Task: estimate the HSE06+D3 result for a two-dimensional structure of TiSnSe4 (P2/c, #13) (2 layers).
Answer: mean nearest-neighbor separation 2.566 Å, vertical height h between the lowest and highest atoms 9.372 Å and mean spacing of neighbouring layers 6.307 Å